First-principles data

HSEsol gives a sheet of NiO8I2 an electron affinity χ of 6.8 eV.
DFT-PBE predicts that a sheet of AlI₃ has an electron affinity χ of 3.8 eV.
rSCAN predicts that a sheet of GeSb₂Te₄ (under an in-plane biaxial strain of -1%) (remark: doubtful) has an electron affinity χ of 4.0 eV.
DFT-r2SCAN predicts that a sheet of WSeTe (under an in-plane biaxial strain of +2.4%) (remark: doubtful) has an electron affinity χ of 4.4 eV.
DFT-HSE06 gives a sheet of YTe₂I₂ an electron affinity χ of 4.4 eV.
DFT-PBE predicts that a sheet of Pt₃SSe₅ (remark: doubtful) has an electron affinity χ of 4.2 eV.
DFT-PBE gives a sheet of ordered Hf₀.₈Zr₀.₂S₂ an electron affinity χ of 5.2 eV.
rSCAN predicts that a sheet of SnGe3Se4 (-0.8% biaxial strain in its plane) (remark: doubtful: it relaxed to a cell whose proportions differ from the given one's by over 8%) has an electron affinity χ of 3.4 eV.
WC predicts that a sheet of SnS2 (+1.6% uniaxial strain along a shortest lattice vector) has an electron affinity χ of 5.3 eV.
DFT-r2SCAN predicts that a sheet of GeSe has an electron affinity χ of 3.3 eV.
WC gives a sheet of CrPCl (remark: doubtful) an electron affinity χ of 5.4 eV.
AM05 predicts that a sheet of Hf2Pt2Se3S5 has an electron affinity χ of 4.7 eV.